Calculated properties

Task: estimate the r2SCAN meta-GGA result for Si DB with Si_2O backbonding near the SiO2/Si(001) interface (d_int = 1.3 Å (in Si, from interface #1)) (remark: one site in one model; the same calculation in HSE06 failed its lab check).
Answer: effective correlation energy U (charge 0) 0.97 eV